FeTiAs (space group P-62m) / GGA-PBEsol / volume: 14 Å³ per atom
Bi2In2Te3S3 (space group Pm) / r2SCAN+rVV10 / volume: 29 Å³ per atom